- β-carborundum, Sc_Si, 3C polytype, charge 0, spin 1/2, about C3v symmetry, nucleus: C with 4 Si at 1.88 to 1.89 Å, 2.82 Å from the atom with the most spin, mean of 3 alike: PBEsol on HSE06 geometries isotropic ¹³C hyperfine coupling a 6.29 MHz, axial ¹³C hyperfine coupling b (A∥ = a + 2b) 6.23 MHz, net spin on the atom (in its Voronoi cell) 0.057 electrons